Co$_6$H in P$\bar{3}$1m by r2SCAN => calculated E$_g$ 0.0 eV
ZnAlAsSe in R3m by evGW0 => calculated E$_g$ 2.9 eV